formula; space group; theory; crystallographic density D_x [g/cm³]; energy above the lowest-energy combination of other phases [meV atom⁻¹]; cohesion energy [eV per atom]; density of states at the Fermi level [per eV per atom]
ScHfCuAl3; R3m, no. 160; r²SCAN; 6.09; 23; 4.66; 0.63